Computed values

r²SCAN+rVV10 predicts that the etch step ClF3(g) → ClF2 (near the surface, with no covalent bond to it) + F (on 1 Se), where the ClF2 is held as an anion (ClF3 breaking its Cl-F bond) on monolayer MoSe2 (simulation cell of 1.51 nm²) has a F-Cl distance at the transition state (a bond that the reaction breaks) of 1.82 Å. r²SCAN+rVV10 gives the etch step ClF3(g) → Cl (on 2 O) + 3 F (each on 1 Ti) (ClF3 breaking its Cl-F bond) on bare tetragonal SrTiO3(001), TiO2-ended (1.21 nm² cell) a F-Cl distance at the transition state (a bond that the reaction breaks) of 2.61 Å and a lower bound on the transition state's imaginary frequency of 35 cm-1.